Within r²SCAN+rVV10, V_{Bi}^0 in Bi3TeS2 [P-3m1] is found to have a vacancy-induced Δμ_tot of 0.00 Bohr magnetons.
V_{In}^0 in Zr-Rh-In-Sn compound Zr7RhInSn [P4/mmm] was studied in DFT-PBEsol, where its vacancy-induced Δμ_tot equals 0.00 Bohr magnetons.
Within DFT (r2SCAN), a neutral C vacancy in Zr4InC2 [P63/mmc] is found to have a vacancy-induced Δμ_tot of 0.57 Bohr magnetons.
Within DFT (r2SCAN), V_{In}^0 in Y-Rh-In compound YRhIn [P-62m] is found to have a vacancy-induced Δμ_tot of 0.00 Bohr magnetons.